Computed values

La5As4Sb [Immm] was studied in r²SCAN, where its density of states within about 0.2 eV of the Fermi level equals 0.051 states/eV per atom.
tetragonal InPd2Zr [P4/mmm] was studied in vdW-DF-cx, where its formation energy equals -0.63 eV per atom.
Within rVV10, rhombohedral Sc6SnTe10 [R-3m] (remark: doubtful: the gap is so narrow that the bands may be inverted) is found to have an electron effective mass of 0.77 electron masses.
Within r2SCAN-L, monoclinic In3Pt7 [C2/m] is found to have a density of states within about 0.2 eV of the Fermi level of 0.525 states/eV per atom.